DFT results

## AlN(0001), with three F for every four top Al atoms, surface Al atom (bonded to 3 N, and to N of the adsorbate; 1.6 Å below the adsorbate-free surface's top heavy atom) beside intact adsorbed SiMe3(NMe2), coverage 1.00 per nm²
HSE06 ΔSCF on r²SCAN+rVV10 geometries results
remark: its lab check passed, but had no case like this; the slab has an unscreened polarization field; the slab's own field lowers the top's lines by roughly 0.55 eV against the substrate's; its calibration, in a metal, may not carry over; a bond of the surface opens
Al 2p3/2 core ionization energy (relative to the vacuum level of the surface with no adsorbate, calibrated using one experimental peak): 80.45 eV

## hydroxylated (0001) surface of α-Al$_2$O$_3$ with a bridging OH density of 15.3 nm⁻², surface Al atom (bonded to 5 O; 1.4 Å below the adsorbate-free surface's top heavy atom) beside the adsorbed product of the step O-H* + WCl5 → O-WCl4* + HCl, surface coverage 0.73 nm⁻²
HSE06 ΔSCF on r²SCAN+rVV10 geometries results
remark: its lab check passed, but had no case like this; its calibration, in a metal, may not carry over; the product may have lower forms
Al 2p3/2 core ionization energy (relative to the vacuum level of the surface with no adsorbate, calibrated using one experimental peak): 77.95 eV

## bare Al(111) surface, surface Al atom (bonded to 6 Al, and to N of the adsorbate; 0.4 Å above the adsorbate-free surface's top heavy atom; one of 3 alike) beside reacted Sn(NMe2)4 (split into C6H18N3Sn (on Al) and C2H6N (on Al)), surface coverage 0.91 nm⁻²
RPBE ΔSCF on r²SCAN+rVV10 geometries results
remark: its lab check passed, but had no case like this; other products may be lower
Al 2p3/2 binding energy (referenced to the Fermi level, calibrated to one measured line): 72.86 eV
Al 2p3/2 CLS relative to the substrate component: 0.22 eV